Ni replacing Al in wurtzite AlN in P63mc (S = 3/2 center, net charge 0, symmetry ~C3v) was studied in r²SCAN on HSE06 geometries, where its total aluminum spin population equals 0.09 electrons, its total nitrogen spin population equals 1.06 electrons and its total nickel spin population equals 1.86 electrons.

Within PBEsol on HSE06 geometries, a Mo interstitial in α-Al2O3 (net charge +1, spin state S = 1/2, defect symmetry ~Ci) is found to have a total aluminum spin population of 0.04 electrons, a total molybdenum spin population of 0.72 electrons and a total oxygen spin population of 0.23 electrons.